[PBE] ordered Sn0.5Ge0.5O2 (P2/c), (001) facet, 7.6 Å film: theoretical Eg (direct) = 0.838 eV
[PBEsol] HfWO4, (010) film, about 10 Å thick ({110} on the underlying tetragonal axes), with Se for the outermost O: WF = 4.06 eV
[PBEsol] Ga2Al6SiN7 (Fmm2), close pair: theoretical largest Eg near the Fermi energy = 0.657 eV, theoretical gap between the highest occupied and lowest unoccupied levels = 0.657 eV
[r²SCAN] Li2F (P-3m1), (11-20) surface, 7.2 Å film: DOS within ~0.2 eV of EF = 0.192 states/eV per atom
[r²SCAN] ordered Si2.5Ge0.5C2 (Cm), Ga incorporated on the Si sublattice (next to 3 C), 1 in 15: DOS within ~0.4 eV of EF = 0.047 states/eV per atom
[PBE] Zr4AlPb (P-6m2): DOS within ~0.4 eV of EF = 0.742 states/eV per atom
[PBEsol] yttrium orthoaluminate (R-3c): unit-cell parameter a = 5.256 angstrom, lattice parameter c = 12.60 angstrom, calculated density = 5.418 g cm⁻³, average nearest-neighbour interatomic distance = 1.956 angstrom, minimum nearest-neighbour distance = 1.888 angstrom; vs measured: YAlO3 (perovskite, Pnma): density = 5.37 g/cm³ (single crystal)
[PBEsol] Hg2ZnTe3 (C2): unit-cell parameter a = 7.441 angstrom, lattice constant b = 4.573 angstrom, lattice parameter c = 10.04 angstrom
[LDA] γ-indium monoselenide, sheet, 3 layers: VBM depth below vacuum = 5.54 eV
[PBEsol+D3(BJ)] As4S3Se3 (Cm): effective mass of electrons = 0.26 m_0
[PBE+D3(BJ)] ordered WSe1.5S0.5 (Cm), sheet, 2 layers (remark: doubtful): electron affinity = 3.47 eV
[PBE] Sr2LaRuO6 (R-3), Ca substituting for La, 1 in 4 (remark: not the ground state; doubtful): net spin magnetic moment per cell = 11 Bohr magnetons